| Compound | System | Functional | Remark | Maximum Gibbs energy rise from the reactants or any minimum to a later transition state at 25 °C [kJ mol⁻¹] | log10(k$_{Eyring}$/s⁻¹) per bond at 25 °C with 1 mol/L etchant |
|---|---|---|---|---|---|
| Si–N bond-breaking reaction between HF and SiF$_3$-N(SiH$_3$)$_2$ (silicon nitride in the cluster approximation) under aqueous conditions | no additional explicit H2O molecules, 1 mol/L etchant, associative route | r²SCAN-D4/SMD//B3LYP-D4 | this method missed its lab check; ωB97M-V's Si-N barriers are far below those from measured etch rates | 85.1 | -2.1 |